DD-PBE0 on HSE06 geometries gives Ti replacing B (Ti_B) in zinc blende BN (charge 0, spin 1/2, about D2d symmetry, nucleus: B with 4 N at 1.52 to 1.58 Å, 2.62 Å from the atom with the most spin, mean of 8 alike) an a_iso(¹¹B) of 12.0 MHz, an axial part b of the boron-11 hyperfine tensor (where A∥ = a + 2b) of 1.39 MHz, a boron-11 quadrupole coupling constant (QCC) of 0.40 MHz and a Voronoi spin population of the atom of 0.008 electrons.